Calculated properties

Pt₂Sc₂Ba in I4/mmm, #139 by r2SCAN => reflectance (450 nm) 37 %, reflectance (550 nm) 46 %, reflectance (633 nm) 56 %, reflectance (650 nm) 58 %